First-principles data

## LuHfTaO<sub>6</sub> in Pna2<sub>1</sub>
HSE06 results
magnetic moment: 0.00 Bohr magnetons per atom

## Zr<sub>4</sub>O<sub>2</sub>N<sub>3</sub> in P-3m1
r²SCAN results
magnetic moment: 0.00 Bohr magnetons per atom

## Ag<sub>2</sub>TaNiSe<sub>4</sub> in P-42m
r²SCAN results
remark: the magnetic order is undecided
magnetic moment: 0.12 Bohr magnetons per atom

## Ti<sub>3</sub>Al<sub>7</sub>Si<sub>2</sub> in Immm
r²SCAN results
magnetic moment: 0.00 Bohr magnetons per atom